DFT results

compound; symmetry; case; theory; total energy per atom referenced to zero strain [meV per atom]; mean biaxial stress (tension positive) [GPa]
Ga3AlPAs3; P3m1; +2% biaxial strain in the (0001) plane; r2SCAN+D4; 9.879; 3.485
C40 CrSi₂; -; (0001) biaxial strain, ε = -1%; PBEsol; 3.360; -4.758